Calculated properties

compound	symmetry	functional	remark	result
Ti7Al6	R-3m	r²SCAN	-	calculated bandgap energy 0.0 eV
N₆Sr₅V₂	C2/c, monoclinic	r²SCAN	-	C44 44.2 GPa; C55 43.0 GPa; C66 38.4 GPa; C15 -2.9 GPa; C25 0.0 GPa; C35 -21.4 GPa
Nd(NH₂SO₃)₃·2H₂O	P1̄, triclinic	HSE06	4f levels left out	calculated lowest direct bandgap 7.53 eV
BaFSe₂Y	P4/mmm, tetragonal	r2SCAN+rVV10	-	C11 131 GPa; C12 30.5 GPa; C13 17.6 GPa; C33 162 GPa; C44 21.1 GPa; C66 31.7 GPa